DFT results

At the HSE06-D3//r2SCAN+rVV10 level, MeOH adsorbed on AlN(10-10), with one NH2 on each top Al and one H on each top N (non-dissociative adsorption, θ = 1.08 nm⁻²) (remark: not checked against measurements) shows an E_ads (negative for stable adsorption) of -0.56 eV. At the rev-vdW-DF2 level, the F-precovered (9.6 atoms/nm²) Si termination of tetragonal WSi₂(112) with one Cl adatom added (periodic surface cell of 1.24 square nanometres) (remark: this method missed its lab check on clean surfaces; the surface itself rearranges; the layer rearranges into a higher form than its reference, and a lower one may exist; may include a further rebuilding of the surface) shows an adsorption energy (negative values indicate binding) of -3.36 eV and a ΔE_ads relative to the clean surface (positive = weaker adsorption) of 0.45 eV. At the ωB97M-V//r2SCAN+rVV10 level, SiMe3Cl adsorbed on Ge(100)-(2×1), with one SH and one H on each dimer, and every SH on the same side of the row (non-dissociative adsorption, θ = 0.78 nm⁻²) (remark: not checked against measurements) shows an E_ads (negative for stable adsorption) of -0.43 eV. According to rev-vdW-DF2, N₂O adsorbed on O-precovered Mo(110) with 10.7 O atoms per nm² (periodic surface cell of 1.12 square nanometres) (remark: this method missed its lab check on clean surfaces; the layer rearranges into a higher form than its reference, and a lower one may exist; an adsorbed state may be short-lived; it may split as it lands; the layer has a lower arrangement that the search missed) has an adsorption energy (negative values indicate binding) of -1.71 eV.